* Ca3SbAs (space group Pmmn): r2SCAN+rVV10 bulk-to-shear modulus ratio 1.58, P-wave velocity V_P 4.72 km s⁻¹, shear wave velocity 2.77 km s⁻¹, Debye velocity 3.07 km s⁻¹, θ_D 295 K, minimum lattice thermal conductivity 0.60 W/(m·K)
* La2CuGe2 (space group C2/m): r²SCAN (remark: metallic, and in good metals electrons carry most of the heat) bulk-to-shear modulus ratio 1.60, P-wave velocity V_P 4.39 km s⁻¹, shear wave velocity 2.56 km s⁻¹, Debye velocity 2.84 km s⁻¹, θ_D 293 K, minimum lattice thermal conductivity 0.64 W/(m·K)
* Ag3(PO4)2 (space group P-1): r²SCAN bulk-to-shear modulus ratio 2.63, P-wave velocity V_P 4.41 km s⁻¹, shear wave velocity 2.22 km s⁻¹, Debye velocity 2.49 km s⁻¹, θ_D 314 K, minimum lattice thermal conductivity 0.88 W/(m·K)
* KBe4(BO3)3 (space group P2/c): r²SCAN bulk-to-shear modulus ratio 1.74, P-wave velocity V_P 8.76 km s⁻¹, shear wave velocity 5.00 km s⁻¹, Debye velocity 5.56 km s⁻¹, θ_D 791 K, minimum lattice thermal conductivity 2.4 W/(m·K)
* Zr4CN3 (space group Pm-3m): r²SCAN (remark: metallic, and in good metals electrons carry most of the heat) bulk-to-shear modulus ratio 1.50, P-wave velocity V_P 8.28 km s⁻¹, shear wave velocity 4.92 km s⁻¹, Debye velocity 5.45 km s⁻¹, θ_D 703 K, minimum lattice thermal conductivity 1.9 W/(m·K)
* Eu7Cl2F12 (space group P-6): r²SCAN bulk-to-shear modulus ratio 2.29, P-wave velocity V_P 4.13 km s⁻¹, shear wave velocity 2.17 km s⁻¹, Debye velocity 2.43 km s⁻¹, θ_D 287 K, minimum lattice thermal conductivity 0.74 W/(m·K)
* Nb4Mo3Fe (space group Pmmm): r²SCAN (remark: metallic, and in good metals electrons carry most of the heat) bulk-to-shear modulus ratio 2.58, P-wave velocity V_P 5.81 km s⁻¹, shear wave velocity 2.94 km s⁻¹, Debye velocity 3.29 km s⁻¹, θ_D 387 K, minimum lattice thermal conductivity 1.0 W/(m·K)
* InGa2F9 (space group P321): r²SCAN bulk-to-shear modulus ratio 0.80, P-wave velocity V_P 4.06 km s⁻¹, shear wave velocity 2.78 km s⁻¹, Debye velocity 3.03 km s⁻¹, θ_D 387 K, minimum lattice thermal conductivity 0.99 W/(m·K)
* CaIn2Te4 (space group I422): r2SCAN+rVV10 bulk-to-shear modulus ratio 2.67, P-wave velocity V_P 2.83 km s⁻¹, shear wave velocity 1.41 km s⁻¹, Debye velocity 1.59 km s⁻¹, θ_D 146 K, minimum lattice thermal conductivity 0.30 W/(m·K)
* La2P4O13 (space group C2/c): r²SCAN bulk-to-shear modulus ratio 1.54, P-wave velocity V_P 5.35 km s⁻¹, shear wave velocity 3.16 km s⁻¹, Debye velocity 3.50 km s⁻¹, θ_D 427 K, minimum lattice thermal conductivity 1.1 W/(m·K)
* NdTe2Se (space group Cmcm): r2SCAN+rVV10 (remark: metallic, and in good metals electrons carry most of the heat) bulk-to-shear modulus ratio 1.79, P-wave velocity V_P 3.53 km s⁻¹, shear wave velocity 2.00 km s⁻¹, Debye velocity 2.22 km s⁻¹, θ_D 215 K, minimum lattice thermal conductivity 0.44 W/(m·K)
* La3BeCrS7 (space group P63): r²SCAN bulk-to-shear modulus ratio 1.82, P-wave velocity V_P 4.85 km s⁻¹, shear wave velocity 2.74 km s⁻¹, Debye velocity 3.04 km s⁻¹, θ_D 322 K, minimum lattice thermal conductivity 0.72 W/(m·K)